Compound	Symmetry	Method	Cell volume per atom [Å³/atom]
SrCa3N2F2	R-3m	HSE06	16
MgWSiN4	R3	r2SCAN	13
Dy5AsS5	C2/m	r2SCAN	23
YGe	Pnma	r2SCAN	23